Calculated properties

Calculations on Y4PtS2 in Cmcm with DFT (r2SCAN) yield a DOS(E_F) of 0.47 per eV per atom.